First-principles data

crystal	space group	method	remark	result
ZrNb3S8	No. 164	rVV10	-	lowest zone-centre optic mode frequency (negative when imaginary) 94.07 cm⁻¹
Pb2Zn2S3Se	R3m	DFT (PBEsol)	doubtful	mean clamped-ion dielectric constant 8.373; isotropically averaged refractive index n(λ → ∞) 2.894